Calculated properties

Crystal  Symmetry  Case  Functional  Remark  Maximum site-projected spin moment [μ_B]  measured
W2MoVO8(010) slab  Cmm2  film thickness 6.8 Å  r²SCAN  -  1.417  -
In4Ga3P6As  Imm2  neutral indium vacancy (site 2 of 4), 28-atom host supercell  HLE16  -  0.364  -
MnNiS2O8  P-3m1  -  HSEsol  -  4.568  -
BaGaAlS4  P4/nbm  neutral gallium interstitial, 28-atom host supercell  r²SCAN  doubtful  0.428  -
TaRuFeAl(110) slab  F-43m  film thickness 4.2 Å  r²SCAN  -  2.423  -
orthorhombic MgSiN2  Pna21  Nb substituting for Si, 1 in 8  r²SCAN  doubtful: differences from other cells or methods may come from unequal k-meshes, smearings or other settings  0.481  -
MgV2P2O10  C2/m  neutral oxygen vacancy (site 1 of 4), 30-atom host supercell  GGA-PBEsol  doubtful  1.889  -
ilmenite-type sodium manganese trichloride(0001) slab  -  film thickness 12.3 Å  LDA  -  4.602  -
manganese aluminum (MnAl)  Pm-3m  -  GGA-PBEsol  -  1.847  MnAl (τ, P4/mmm): ordered moment 1.94 μB (for Mn)
barium titanate (BaTiO3)  C222_1  molybdenum atom occupying a titanium lattice site (site 1 of 2), substituted fraction x = 1/6  r²SCAN  doubtful  1.066  -
ilmenite nickel titanate(11-20) slab  -  film thickness 5.0 Å  HISS  not the ground state  1.758  -
HfCrFeAl(110) slab  F-43m  film thickness 6.5 Å  r²SCAN  doubtful: the cell isn't fully relaxed  3.605  -
Y6NiSb2  P-62m  neutral yttrium vacancy (11-fold site), 27-atom host supercell  GGA-PBEsol  -  0.000  -
MgMnBi2S4Br2  C2/m  (100) surface, 12.5 Å film  HISS  not the ground state  4.572  -
LaVOSe2(010) slab  C2/m  film thickness 7.8 Å  HSE06  -  2.306  -
TiMnO4  P2/c  -  HSE06  not the ground state  2.725  -